Simulation summary

formula & space group & method & average distance d$_{avg}$ from Ta to the 12 nearest atoms [Å] \\
\hline
Ti$_{2}$V$_{4}$TaNbSi$_{8}$ & #38 & PBEsol & 2.749 \\